Crystal, Space group, Case, Functional, Remark, Result, lab value
L21 MnCo2Al, -, "+2.4% biaxial strain in the (111) plane, other dimensions held", PBEsol+DMFT, -, max. long-lived d moment (PM state) 3.336 μ_B; highest instantaneous on-site magnetic moment of the d electrons 3.541 μ_B, -
AlB3P2As2, P3m1, -2% biaxial strain in the (0001) plane, revTPSS, -, density of states within about 0.2 eV of the Fermi energy 0.222 states/eV per atom, -
Mo2In3Sb, Fmm2, -, AM05, doubtful: it includes the strain energy of another functional's geometry, E_f 0.14 eV atom⁻¹, -
La3Zn2Sn, P4/mmm, -, SCAN, -, density of states within about 0.2 eV of the Fermi energy 0.852 states/eV per atom, -
BaIr2Sn2, I4/mmm, -, SevenNet-l3i5 (machine-learned potential), -, E_f -0.43 eV atom⁻¹, -
NaLi2Sb, Amm2, -, LMBJ, -, calculated band gap Eg 1.42 eV, -
HfTi2V6Mn3, Immm, "-3.6% biaxial strain in the (001) plane, other dimensions held", PET-OMat-S (machine-learned potential), -, strain energy per atom 48.10 meV/atom; average in-plane stress (tensile positive) -16.82 GPa, -
Bi2SSe2, C2/m, -, r2SCAN+D3(BJ), without LO-TO splitting, top zone-centre optical mode 250 cm^-1, -
HfRuFe4, F-43m, -, MACE-MPA-0 (machine-learned potential), without LO-TO splitting, top zone-centre optical mode 275 cm^-1, -
stannite Cu2ZnSiS4, I-42m, -, RS-DDH, -, calculated lowest direct band-gap energy E_dir 2.518 eV, "Cu2ZnSiS4 (wurtz-stannite, Pmn21): smallest direct gap 3.32 eV (300 K)"
TiNb2Ta2N5, P3m1, -, r2SCAN meta-GGA, -, calculated band gap Eg 0.00 eV, -
Ba10CaLa, I4/mmm, -, r2SCAN meta-GGA, -, mean atomic volume 59.8 Å³ per atom, -
PdAlSn, F-43m, -, PET-OMAD-S (machine-learned potential), -, bulk modulus K 97 GPa, -
NaRb2TlCl6, R-3, -, r2SCAN meta-GGA, without LO-TO splitting, top zone-centre optical mode 270 cm^-1, -
MnSiO3 (manganese metasilicate), R-3, -, r2SCAN meta-GGA, doubtful, electron effective mass 5.15 m_e, -
ordered AlP0.75As0.25, Amm2, -, GFN1-xTB (tight binding), -, VRH shear modulus G 35.64 GPa; Hill-averaged Young's modulus 91.36 GPa; Hill-averaged Poisson ratio 0.282; Vickers hardness (empirical model) 5.382 GPa; polycrystalline longitudinal elastic wave velocity vl 6.625 km/s; transverse elastic wave velocity in the polycrystal 3.652 km/s, -